Simulation summary

rev-vdW-DF2 gives AlH(CH$_{3}$)Cl/CoAl(110) with mixed Al/Co termination (remark: some starts fell apart, so it may be short-lived) a shortest Al–Co bond length between adsorbate and surface of 2.45 angstrom, a minimum Al-Al bond length between adsorbate and surface of 2.78 angstrom, a shortest Cl–Al bond length between adsorbate and surface of 2.54 angstrom, a shortest H–Co bond length between adsorbate and surface of 1.53 angstrom, an Al–C bond length in the adsorbate of 1.96 angstrom and a C–H bond length in the adsorbate of 1.10 angstrom. rev-vdW-DF2 predicts that AlMeCl2 adsorbed on bare CoSi2(111), ending in a Si-Co-Si trilayer (coverage 0.91 per nm², intact) (remark: at best metastable, as a reacted form is lower in r2SCAN+rVV10) has a shortest bond from adsorbate Al to surface Co of 2.42 angstrom.